Calculated properties

CdCu4Zr in No. 216
functional: GGA-PBEsol
density of states within about 0.2 eV of the Fermi level: 0.225 states/eV per atom
shear modulus (Hill average): 70.11 GPa
Young's modulus (Hill average): 181.5 GPa
elastic constant C11: 221.5 GPa
elastic constant C12: 110.2 GPa
elastic constant C44: 81.80 GPa

OsPbF6 in No. 166
functional: GGA-PBEsol
remark: doubtful: the average over energy may be far from the value at the Fermi level itself, and can even change the other way
density of states within about 0.2 eV of the Fermi level: 0.829 states/eV per atom

SnSc2MgO6 in No. 146
functional: MS-B86bl
remark: doubtful
hole mass (harmonic mean over directions): 1.619 m_e

PtAg2Sr2O2Se2 in No. 139
functional: PET-OMat-S (machine-learned potential)
volume: 19.7 Å³ per atom